First-principles data

splitting of RhCl(CO)* into RhCl* + CO* on the mixed aluminum/rhodium-terminated RhAl(110) surface by rev-vdW-DF2 -> Rh–C distance in the transition state, breaking bond 2.59 Å, ν‡ (magnitude of the imaginary frequency, fixed slab) 155 cm^-1, q$_{ads}$(TS), net Bader charge -1.48 e, ZPE difference between transition state and initial state -0.03 eV
RhCl(CO)$_2$* → RhCl(CO)* + CO* on Si-terminated RhSi(011) (MnP-type, b < a < c) by rev-vdW-DF2 (remark: it probably has a faster way to split; DFT didn't follow the whole path) -> Rh–C distance in the transition state, breaking bond 2.22 Å, ν‡ (magnitude of the imaginary frequency, fixed slab) 72 cm^-1, q$_{ads}$(TS), net Bader charge -1.15 e, ZPE difference between transition state and initial state -0.02 eV